DFT results

Calculations on Rh3Sn in Pm-3m with LDA (VWN) yield a density of states within about 0.4 eV of the Fermi energy of 1.139 states/eV per atom. With DFT (PBEsol), we obtain for CrB-type nickel monoboride a density of states within about 0.4 eV of the Fermi energy of 0.311 states/eV per atom, an isotropic shear modulus μ (Hill approximation) of 119.1 GPa, a Young's modulus (Voigt–Reuss–Hill average) of 313.5 GPa, a VRH Poisson's ratio of 0.316, a polycrystalline longitudinal sound velocity of 7.758 km s⁻¹ and a v$_{t}$ (polycrystal) of 4.023 km s⁻¹. With r2SCAN+D3(BJ)-ATM, we obtain for Y$_{5}$P in R-3m a density of states within about 0.4 eV of the Fermi energy of 1.226 states/eV per atom. With DFT (PBEsol), we obtain for LuScCu$_{2}$Si$_{2}$ in P-3m1 ((1+1) SL) a density of states within about 0.4 eV of the Fermi energy of 0.440 states/eV per atom. Calculations on NbWC$_{2}$ in Pmm2 ((1+1) SL) with DFT-LDA yield a density of states within about 0.4 eV of the Fermi energy of 0.570 states/eV per atom. With HSE06 hybrid DFT, we obtain for YCu$_{3}$AsP in P-3m1 ((2+2) SL) a density of states within about 0.4 eV of the Fermi energy of 0.055 states/eV per atom. Calculations on LaRhBN in P4/nmm with DFT (PBEsol) yield a density of states within about 0.4 eV of the Fermi energy of 0.231 states/eV per atom. With r2SCAN meta-GGA, we obtain for Zn$_{2}$Pt$_{3}$ in R-3m a density of states within about 0.4 eV of the Fermi energy of 0.719 states/eV per atom.